Calculated properties

At the DFT-PBEsol level, orthorhombic Cs₄AsI (space group #74) shows a volume of 56 A^3/atom.
At the mTASK level, tetragonal Y₂CrAlO₆ (space group #123) (remark: not the ground state) shows a directional harmonic mean hole mass ⟨1/mh*⟩⁻¹ of 1.631 m0 and a maximum spin magnetic moment on a single atom of 2.908 μB.
According to mTASK, C32H34N2O2S2 (space group P-1) (at 1.5 GPa) (remark: doubtful) has an electron band mass of 2.38 m0.
According to DFT-r2SCAN, monoclinic La₄SeS₃O₄ (space group #8) (at 2 GPa) has a cell parameter a of 5.943 Å, a b-axis length of 13.22 Å, a unit-cell parameter c of 5.939 Å, a density ρ of 5.655 g cm⁻³, a mean NN distance of 2.302 Å and a d_min(Se–first shell) of 2.225 Å.
According to DFT-HSE06, cubic LaSb (space group #216) has a computed min. direct gap of 1.841 eV.
At the DFT-HSE06 level, Sr2Pd3ZnGe4 (space group P-4m2) shows a volume of 20 A^3/atom.
According to DD-RSH-CAM, orthorhombic C₂N₂Te₃ (space group #62) has a computed band gap of 2.9 eV.
According to BEEF-vdW, tetragonal MgCuZn₂O₄ (space group #121) (at 4 GPa) has a net magnetic moment μ of 0.1 μB per atom.